We ran evGW0@r2SCAN on AuCdF$_{5}$ (P$\bar{1}$, #2) (-2.25% isotropic strain within the (001) plane) and found that its calculated E$_{g}$^dir is 6.912 eV.
When F$_{3}$Kr (P2$_{1}$/c, #14) (at 1.5 gigapascals) is calculated with rVV10, the calculated E$_{g}$^dir is 2.134 eV.
We ran DFT-HSE06 on CrN2 (P-6m2) and found that its calculated E$_{g}$^dir is 1.015 eV.
When FNbO$_{3}$Tl$_{2}$ (I4mm, #107) (-0.5% uniaxial deformation along [100]) is calculated with M06-2X, the calculated E$_{g}$^dir is 6.407 eV.
When Cu$_{6}$O$_{7}$Si$_{2}$ (C2/m, #12) is calculated with DFT-r2SCAN, the calculated E$_{g}$^dir is 0.443 eV.
When Cs2TlI3 (Immm) is calculated with DFT-HSE06, the calculated E$_{g}$^dir is 4.234 eV.
We ran DD-r2SCANH on Ag$_{3}$C$_{6}$CsK$_{2}$ (C2/m, #12) and found that its calculated E$_{g}$^dir is 4.982 eV.
When C$_{7}$H$_{5}$NO$_{5}$ (P$\bar{1}$, #2) is calculated with DFT (LDA), the calculated E$_{g}$^dir is 2.490 eV.